Q: What does DFT (r2SCAN) give for Sr2FeTiO6 [I4/m]?
A: The theoretical band gap is 0.11 eV.

Q: What does DFT (r2SCAN) give for Sc2Ir2O7 [Fd-3m, cubic]?
A: The largest atomic moment is 0.49 μB, the magnetisation is 0.19 T, the size of the spin polarisation at Fermi level is 98 % and the lead of parallel spins over the best other order is 7 meV per magnetic atom.

Q: What does r2SCAN+rVV10 give for the (11-20) surface of Zr6SiBr12 [R-3]?
A: The surface energy is 0.29 J/m².

Task: estimate the hybrid DFT (HSE06) result for Al4GeO8 [C2/m, monoclinic].
Answer: volume 9.9 Å³ per atom